DFT results

When benzoic acid adsorbed on amorphous Si3N4 with 4.3 NH2 and 4.3 NH per nm² (1.16 nm² cell) is calculated with r²SCAN+rVV10 (remark: one patch of a glass that a learned potential made; the slab has a lower form), the minimum H(molecule)–N(surface) distance is 1.52 Å, the minimum O(molecule)–H(surface) distance is 1.91 Å, the maximum adsorption-induced O–H bond stretching in the molecule is 11 % and the Q$_{Bader}$(adsorbate) is -0.10 e.

We ran r²SCAN+rVV10 on H2 adsorbed on AlN(0001), with NH2 on three in four of the top Al atoms and NH3 on the rest, carrying the product of N-H* + Ru(EtCp)2 → N-Ru(EtCp)* + EtCpH (1.00 nm² cell) (remark: the polar slab has an unscreened field; the precursor's own reaction is doubtful; the reference surface relaxed to a lower form) and found that its minimum H(molecule)–N(surface) distance is 2.84 Å and its Q$_{Bader}$(adsorbate) is 0.00 e.